Simulation summary

rhombohedral LaAlO3 [R-3c], Si on Al's site next to interstitial H, charge 0, C1 symmetry | RPBE at r²SCAN's lattice (remark: may depend on the cell's size and k-points) | length of the defect's H-Al bond: 1.843 angstrom | average distance between the defect Si atom and 2 neighboring O atoms: 1.772 angstrom